Calculated properties

Task: estimate the TASK result for an O vacancy near the SiO2 interface on the polar faces of 4H-SiC (model 3) (2.7 Å into a-SiO2 from interface 1, SiO2/4H-SiC(0001) (Si face), 2 Si neighbors) (remark: one site in one model; the same calculation in HSE06 missed its lab check).
Answer: defect effective U parameter centered on charge state +1 -1.17 eV

Q: What does r2SCAN give for Ga-on-As substitution close to the Al2O3/In0.5Ga0.5As(110) heterointerface (0.7 Å into the In0.5Ga0.5As from interface 1, the upper (110) face of In0.5Ga0.5As against Al2O3, at a site bonded to 1 Al + 2 Ga + 1 In) (remark: one site in one model; includes a wider rearrangement of the stack; the same calculation in HSE06 missed its lab check)?
A: The defect effective U parameter centered on charge state +1 is 0.20 eV and the defect effective U parameter centered on charge state 0 is 2.35 eV.

Q: What does TASK give for an O vacancy near the interface of orthorhombic HfO2(100) on amorphous SiO2 (5.7 Å into the orthorhombic HfO2 from interface 2, at a site bonded to 3 Hf) (remark: one site in one model; a nearby site is lower; a lower state of another sort isn't counted; the same calculation in HSE06 missed its lab check)?
A: The defect effective U parameter centered on charge state +1 is 0.44 eV.